Simulation summary

ordered Cd₀.₅Zn₀.₅S (space group P6₃mc), P3m1 order with 50% unlike pairs by r²SCAN → ρ_calc 4.485 g/cc, mean NN distance 2.385 angstrom